A H–Ta defect pair (H_i–Ta_Hf) in monoclinic HfO2 (charge +1, spin 1/2, about C1 symmetry, nucleus: Hf with 7 O at 2.04 to 2.24 Å, 3.41 Å from the atom with the most spin) was studied in DD-PBE0 on HSE06 geometries (remark: hardly checked against measurements for such a metal; this charge is never the stable one; the isotropic part lacks core polarization), where its ¹⁷⁷Hf Fermi contact hyperfine interaction equals 8.84 MHz and its ¹⁷⁷Hf anisotropic hyperfine parameter b (A∥ = a + 2b) equals -0.21 MHz.